Q: What does DFT (r2SCAN) give for Sc2MgO4 (space group Imma, no. 74)?
A: The static k value is 12.5.

Q: What does DFT (r2SCAN) give for CsRb2LuF6 (space group P21/c)?
A: The static k value is 9.1.